Q: What does transition-state theory on rev-vdW-DF2//r²SCAN+rVV10 give for the reaction [C6H6N]* + Ru(tmm)(CO)3 → [C6H6N]Ru(tmm)(CO)2* + CO (Ru(tmm)(CO)3 = tricarbonyl(trimethylenemethane)ruthenium) at a full inhibitor layer of aniline (bound by aniline + OH* → C6H6N* + H2O; 4.5 per nm²), less one molecule per cell, on amorphous Al2O3 with 7.2 OH per nm² (1.11 nm² cell, gas at 10 Pa) (remark: not checked against measurements; an unconfirmed saddle; one patch of a glass that a learned potential made; the slab has a lower form; with estimated vibrations)?
A: The log10 of the net rate per site in s⁻¹, ignoring competing reactions (150 °C) is -17.9, the log10 of the net rate per site in s⁻¹, ignoring competing reactions (250 °C) is -14.8 and the log10 of the net rate per site in s⁻¹, ignoring competing reactions (350 °C) is -12.7.

Task: estimate the r²SCAN-D4//ωB97X-D3(BJ) result for the gas-phase ion-pair formation e⁻ + WClBr2 → WClBr⁺ + Br⁻ + e⁻ (remark: not checked against measurements).
Answer: thermochemical threshold energy at 0 K 8.41 eV

Task: estimate the PBEsol result for TiO2:Be,Ta (rutile, 1 Be_Ti + 2 Ta_Ti in 16 f.u.) (lowest-energy configuration in the search, zero-stress geometry, symmetry Cm, a ≤ b along the parent rutile axes) (remark: the same calculation in PBEsol on the r2SCAN+rVV10 structure missed its lab check; the rutile cell is partly reconstructed; the rutile cell can't hold a distortion that may lower it).
Answer: optical permittivity along a 6.56, optical permittivity along b 6.64 and optical permittivity along c 7.68

Task: estimate the r²SCAN on HSE06 geometries result for Mo on Si's site in diamond cubic Si [Fd-3m] (charge 0, spin 1, about Td symmetry, nucleus: Mo with 4 Si at 2.44 to 2.45 Å, part of the defect and with the most spin).
Answer: net spin on the atom (in its Voronoi cell) 1.712 electrons

Q: What does PBE0-D3(BJ)//ωB97X-D3(BJ) give for electron-impact dissociative attachment of TiF2Cl2 gas forming TiFCl2 and F⁻ (remark: not checked against measurements)?
A: The thermochemical threshold energy at 0 K is 2.16 eV.

Q: What does r²SCAN-D4/SMD//B3LYP-D4 give for Al–Sb bond cleavage in Al(OH)2(H2O)-SbH2 (a cluster model of AlSb) by HF in aqueous solution (microsolvated by 3 extra waters, 1 mol/L etchant, metal binds the entering ligand first) (remark: this method missed its lab check; includes the metal's uptake of water; the metal may hold too few waters)?
A: The Gibbs energy of the product complex relative to the separated reactants (25 °C) is -118.2 kJ/mol.

Task: estimate the transition-state theory on rev-vdW-DF2//r²SCAN+rVV10 (no better than guessing on published processes) result for the initial uptake of (cyclopentadienyl)tris(dimethylamido)hafnium after the inhibitor iodoethane (100 Pa; a full layer wherever it stays) on clean (110) surface of tungsten in comparison with amorphous SiO2 bearing 4.1 OH per square nanometer (10 Pa precursor partial pressure) (remark: this method missed its lab check on sticking probabilities; first steps on ideal surfaces, not a film's selectivity; one patch of a glass that a learned potential made; the slab has a lower form; this approach missed its lab check on selectivity; uptake on W(110) is rough).
Answer: log10 of the uptake rate on W(110) over that on SiO2 (150 °C) -12.1, log10 of the uptake rate on W(110) over that on SiO2 (250 °C) -11.9 and log10 of the uptake rate on W(110) over that on SiO2 (350 °C) -11.7

Q: What does ωB97M-V//PBE0-D3(BJ) give for the gas-phase reaction Rh(MeCp)(cod) + H2 → RhH(cod) + MeCpH (cod: 1,5-cyclooctadiene) (remark: not checked against measurements; the saddle lies below the separated products; oxidative addition wasn't searched)?
A: The activation enthalpy at 298 K (one step, from separated reactants) is 162.4 kJ/mol, the Gibbs energy of activation at 298 K and 1 bar (one step, from separated reactants) is 196 kJ/mol, the Gibbs energy of activation at 500 K and 1 bar (one step, from separated reactants) is 221 kJ/mol and the Gibbs energy of activation at 700 K and 1 bar (one step, from separated reactants) is 246 kJ/mol.

Task: estimate the unimolecular rate theory on PBE0-D3(BJ) result for gaseous IrF5 (10 Pa in a N2 background of 100 Pa) (remark: the same calculation in ωB97M-V missed its lab check on main-group rates).
Answer: log10 of an upper bound on the total one-step unimolecular decomposition rate in s⁻¹ (100 °C) -8.5, log10 of an upper bound on the total one-step unimolecular decomposition rate in s⁻¹ (200 °C) -3.7, log10 of an upper bound on the total one-step unimolecular decomposition rate in s⁻¹ (300 °C) -0.8, log10 of an upper bound on the total one-step unimolecular decomposition rate in s⁻¹ (400 °C) 1.0 and temperature at which an upper bound on the total one-step unimolecular decomposition rate reaches 0.01 s⁻¹ 255 °C

Task: estimate the PBE0-D3(BJ) result for gaseous SeMeCl.
Answer: dipole moment 2.27 D, HOMO energy -6.54 eV, calculated HOMO-LUMO gap 4.58 eV, zero-point energy 100.7 kJ/mol, standard entropy at 298 K 302 J/(mol K) and harmonic wavenumber of the strongest infrared band 422 cm-1

Task: estimate the DD-RSH-CAM result for Hf on Ta's site in Ta3N5 [Cmcm] (on the 4c site with 6 N neighbours at a mean 2.08 Å).
Answer: distance from the Hf atom to its nearest neighbour, N (charge +3) 2.09 Å, displacement of the Hf atom from the lattice site (charge +3) 0.16 Å, distance from the Hf atom to its nearest neighbour, N (charge -1) 2.12 Å and displacement of the Hf atom from the lattice site (charge -1) 0.01 Å

Task: estimate the r2SCAN result for an In atom (bonded to 5 O; to 6 O without the defect; 1.96 Å from the defect) at an O vacancy (charge 0; the missing O was bonded to 3 In and 1 Ga; nearest metals Ga at 1.8 Å, In at 2.0 Å, In at 2.3 Å, In at 2.6 Å and Ga at 3.6 Å) in amorphous InGaZnO4 (remark: not checked against measurements; a learned potential made the glass; it may ionize in a larger cell; with the core hole its sign may differ).
Answer: initial-state In 1s binding-energy shift (relative to its element's mean in the defect-free film) -0.06 eV and initial-state In 1s binding-energy shift (relative to the same atom without the defect) 0.37 eV